First-principles data

According to optPBE-vdW, substitutional Cu on the Mn site in cubic MnRh<sub>2</sub>Ga (space group Fm-3m, #225) (1/8 substitution) (remark: doubtful: it includes the strain energy of another functional's geometry) has a substitutional energy of 0.59 eV.
At the PET-MAD-S 1.6 (machine-learned potential) level, substitutional Se on the Po site in cubic Ra<sub>2</sub>CuPoO<sub>6</sub> (space group Fm-3m, #225) (1/4 substitution) shows a substitutional energy of -0.34 eV.
According to PET-OMat-S (machine-learned potential), substitutional Ta on the Y site (14-fold site) in hexagonal Y<sub>6</sub>NiIn<sub>2</sub> (space group P-62m, #189) (1/18 substitution) has a substitutional energy of 1.26 eV.
At the optPBE-vdW level, substitutional As on the N site in monoclinic Zr<sub>6</sub>N (space group C2/m, #12) (1/4 substitution) (remark: doubtful: it includes the strain energy of another functional's geometry) shows a substitutional energy of 3.56 eV.
According to DFT (PBEsol), substitutional Cu on the Rh site in monoclinic Sr<sub>2</sub>Rh<sub>2</sub>Ga<sub>3</sub> (space group C2/m, #12) (1/8 substitution) has a substitutional energy of 1.02 eV.
At the r²SCAN+rVV10 level, substitutional Mo on the Zn site in 2H-zinc sulfide (1/18 substitution) (remark: doubtful: it includes the strain energy of another functional's geometry) shows a substitutional energy of 3.77 eV.
At the r2SCAN meta-GGA level, substitutional Cr on the W site in rhombohedral ZnWF<sub>6</sub> (space group R-3, #148) (1/4 substitution) shows a substitutional energy of -7.16 eV.
At the MACE-MPA-0+D3(BJ) (machine-learned potential) level, substitutional Pt on the As site in tetragonal cadmium diarsenide (space group I4<sub>1</sub>22, #98) (1/16 substitution) shows a substitutional energy of 0.87 eV.
At the DFT (PBEsol) level, substitutional Sb on the Zn site in orthorhombic Cd<sub>3</sub>ZnSSe<sub>3</sub> (space group Amm2, #38) (1/4 substitution) shows a substitutional energy of 2.56 eV.
At the HSE06 hybrid DFT level, C substituting for O (next to 2 Ag) in Ba2AgO3 (space group Immm) (1 in 15) (remark: doubtful: the cell isn't fully relaxed) shows a substitutional energy of 7.00 eV.
At the HSE06 hybrid DFT level, Pb substituting for Al (site 2 of 2) in InGaAlSb3 (space group Pm) (1 in 4) (remark: doubtful: it includes the strain energy of another functional's geometry) shows a substitutional energy of 1.31 eV.
According to r2SCAN meta-GGA, substitutional Sn on the Ga site in tetragonal InGa<sub>2</sub>AlSb<sub>4</sub> (space group P-42m, #111) (1/8 substitution) (remark: doubtful) has a substitutional energy of 1.06 eV.
At the r2SCAN meta-GGA level, substitutional Ni on the Co site (next to 6 Fe and 2 Mn) in monoclinic MnFe<sub>5</sub>Co<sub>6</sub> (space group C2/m, #12) (1/12 substitution) shows a substitutional energy of 0.39 eV.
According to r²SCAN+SOC, Zn substituting for V in V3Co (space group Pm-3n) (1 in 24) has a substitutional energy of 0.82 eV.
At the MACE-MPA-0 (machine-learned potential) level, substitutional Zn on the Ge site in tetragonal Sr<sub>2</sub>Pt<sub>3</sub>Al<sub>4</sub>Ge (space group P-4m2, #115) (1/4 substitution) shows a substitutional energy of 0.19 eV.
According to r²SCAN+SOC, substitutional Sn on the Pt site in A15 V<sub>3</sub>Pt (1/8 substitution) (remark: doubtful: it includes the strain energy of another functional's geometry) has a substitutional energy of 1.60 eV.
According to HSE06 hybrid DFT, substitutional Sn on the Sb site (site 3 of 3) in orthorhombic Ga<sub>7</sub>AsSb<sub>6</sub> (space group Imm2, #44) (1/12 substitution) has a substitutional energy of 1.04 eV.
According to HSE06 hybrid DFT, substitutional Ca on the Ga site in alpha-gallium nitride (1/18 substitution) (remark: doubtful: it includes the strain energy of another functional's geometry) has a substitutional energy of 2.69 eV.
According to N12, substitutional Rh on the Sr site in cubic strontium titanate (space group Pm-3m, #221) (1/8 substitution) (remark: doubtful: it includes the strain energy of another functional's geometry) has a substitutional energy of 9.36 eV.
At the DFT (PBEsol) level, substitutional Ag on the Hg site in rhombohedral SrHgO<sub>2</sub> (space group R-3m, #166) (1/7 substitution) shows a substitutional energy of 1.56 eV.
According to r2SCAN meta-GGA, B substituting for Zn in LiNbO3-type ZnSnO3 (space group R3c) (1 in 8) has a substitutional energy of 0.43 eV.
According to PET-OMAD-S+D3(BJ) (machine-learned potential), substitutional Cd on the Zn site in monoclinic Cu<sub>2</sub>ZnSiSTe<sub>3</sub> (space group Cm, #8) (1/4 substitution) has a substitutional energy of 0.14 eV.
At the r2SCAN meta-GGA level, substitutional Ag on the Ir site in monoclinic Y<sub>2</sub>IrSi<sub>2</sub> (space group C2/m, #12) (1/6 substitution) shows a substitutional energy of 1.95 eV.
According to MACE-MPA-0 (machine-learned potential), substitutional Mg on the Sc site in C15 ScIr<sub>2</sub> (space group Fd-3m, #227) (1/8 substitution) has a substitutional energy of 1.54 eV.
According to WC, substitutional Au on the Hg site (site 2 of 2) in tetragonal ordered Cd<sub>0.25</sub>Hg<sub>0.75</sub>Te (space group P-4m2, #115) (1/12 substitution) (remark: doubtful: it includes the strain energy of another functional's geometry) has a substitutional energy of 0.55 eV.
At the r²SCAN+rVV10 level, substitutional Ta on the Mn site in rhombohedral Ge<sub>2</sub>MnSe<sub>4</sub> (space group R-3m, #166) (1/4 substitution) shows a substitutional energy of -0.19 eV.
At the PET-OMat-S (machine-learned potential) level, substitutional Hf on the Zr site (site 1 of 2) in trigonal Zr<sub>2</sub>NbMo<sub>3</sub>N<sub>6</sub> (space group P312, #149) (1/6 substitution) shows a substitutional energy of -0.15 eV.
According to r2SCAN meta-GGA, substitutional Cd on the Zn site in triclinic La<sub>13</sub>Zn<sub>2</sub> (space group P-1, #2) (1/4 substitution) has a substitutional energy of -0.13 eV.
At the DFT (PBEsol) level, substitutional Cl on the O site in fluorite plutonium dioxide (1/16 substitution) (remark: doubtful) shows a substitutional energy of 4.34 eV.
At the MACE-MPA-0 (machine-learned potential) level, substitutional Bi on the Te site (site 2 of 2) in hexagonal RbTe (space group P-62m, #189) (1/18 substitution) (remark: doubtful) shows a substitutional energy of 1.42 eV.
According to r²SCAN+SOC, substitutional Zn on the Ga site (next to 4 As) in rhombohedral GaAlAsSb (space group R3m, #160) (1/8 substitution) has a substitutional energy of 0.39 eV.
According to DFT (PBEsol), substitutional Zr on the Sc site in cubic CaMgScIn (space group F-43m, #216) (1/8 substitution) has a substitutional energy of 0.74 eV.